Compound, Space group, Case, Functional, Remark, Result, measured
SnSi3C2Ge2, "Pm, #6", -, RPBE, -, density of electronic states g(E) within roughly 0.4 eV on either side of the Fermi level 0.191 states/eV per atom, -
VSnS4, P2/m, "Al substituting for Sn, 1 in 4", DFT-LDA, not the ground state, density of electronic states g(E) within roughly 0.4 eV on either side of the Fermi level 0.500 states/eV per atom; M_tot per cell 0.000 μ_B; max. atomic spin moment ms 0.631 μ_B, -
B-niobium pentoxide, -, "neutral niobium vacancy, 28-atom cell, O-rich", DFT (PBE), doubtful, E_f 7.42 eV, -
WFeCo2P2, "Pmn2_1, #31", "(100) surface, 7.2 Å film", DFT (PBE), -, work function 4.46 eV, -
molybdenum ditelluride, -, nanosheet, r2SCAN meta-GGA, -, density of electronic states g(E) within roughly 0.4 eV on either side of the Fermi level 0.237 states/eV per atom, -
In2Al3P2As3, "R3m, #160", "(11-20) surface, 8.1 Å film", DFT-LDA, -, calculated VBM–CBM gap 1.10 eV, -
Co2NiSi6, "P-3m1, #164", "(10-10) surface, 9.8 Å film", DFT (PBE), doubtful: it includes the strain energy of another functional's geometry, surface formation energy 1.90 J/m2, -
ilmenite TiFeO3, "R-3, #148", "nickel-for-iron substitution, 1 in 8", DFT (PBEsol), -, max. atomic spin moment ms 3.332 μ_B, -
ScCu2GaO4, "P-3m1, #164", "mercury-for-gallium substitution, 1 in 4", r2SCAN0, -, calculated largest energy gap near the Fermi level 2.213 eV; calculated energy separation between the highest filled and lowest empty states 0.000 eV; M_tot per cell 1 μ_B; max. atomic spin moment ms 0.127 μ_B, -
ordered Zn0.5Cd0.5O, "P-4m2, #115", -, HSE06 hybrid DFT, doubtful: it includes the strain energy of another functional's geometry, ΔE_mix vs. F-43m ZnO and F-43m CdO 27.11 meV per atom, -
NbVO5, "Cm, #8", "(010) surface, 3.7 Å film", HSE06 hybrid DFT, -, calculated VBM–CBM gap 3.81 eV, -
A15 V3Al, -, "silicon-for-aluminum substitution, 1 in 8", DFT (PBE), -, substitution energy -1.27 eV, -
ordered Mg0.25Zn0.75O, -, "film, in (010) orientation,, about 8 Å thick ({110} on the underlying tetragonal axes), with Cu for the outermost Zn", DFT (PBE), doubtful, density of electronic states g(E) within roughly 0.2 eV on either side of the Fermi level 0.578 states/eV per atom; spin polarisation near the Fermi level -53.48 %, -
CuHgSBr, "Pmma, #51", "selenium-for-bromine substitution (site 1 of 2), 12.5% Se", DFT (PBEsol), "doubtful: the moment doesn't fit the electron count, so bands are partly filled on this k-mesh", M_tot per cell 0.756 μ_B; max. atomic spin moment ms 0.138 μ_B, -
hexagonal lanthanum oxide, -, "(0001) surface, 6.2 Å film", HSE06 hybrid DFT, -, calculated VBM–CBM gap 5.07 eV, bulk La2O3 (P-3m1): band gap 5.5 eV
CoPt2NiAl4, "Amm2, #38", "neutral cobalt-on-aluminum antisite (site 1 of 2), under +1.5% of biaxial strain in the (001) plane (on the ordered crystal's own axes), 32-atom cell, from the pure elements", DFT (PBEsol), -, E_f 1.71 eV, -
In2CO, "P3m1, #156", "(11-20) surface, 7.4 Å film", DFT (PBE), -, mean nearest-neighbor separation 2.158 Å; height difference between the highest and lowest nuclei in the film 6.117 Å; shortest interatomic distance 2.119 Å, -
ordered Mo0.5W0.5O3, "P4mm, #99", -, HSE06@PBE, -, calculated VBM–CBM gap 1.78 eV, -
3R-MoSSe, R3m, "sheet, 1 layer", PBE+rVV10L, doubtful, conduction band minimum below the vacuum level 4.41 eV, -
HfZrTi2Si3Ge, "Pm, #6", -, r2SCAN meta-GGA, -, V/N 16.4 A^3/atom, -
alpha-quartz beryllium fluoride, -, "gallium-for-beryllium substitution, 1 in 9", DFT (PBEsol), -, M_tot per cell 1 μ_B; max. atomic spin moment ms 0.360 μ_B, -
MoNi, "P4/mmm, #123", "(110) surface, 7.4 Å film", rSCAN, -, density of electronic states g(E) within roughly 0.2 eV on either side of the Fermi level 1.016 states/eV per atom, -
L11 NiCu, R-3m, -, DFT-LDA, -, mean carrier speed at the Fermi energy 3.660 10⁵ m/s, -
TiNbO4, "Cmmm, #65", "(100) surface, 9.9 Å film", SevenNet-0 (machine-learned potential), -, surface formation energy 0.94 J/m2, -